According to MACE-MPA-0 (machine-learned potential), CGe8Si3 (P3m1, #156) has a formation enthalpy of 0.2 eV atom⁻¹.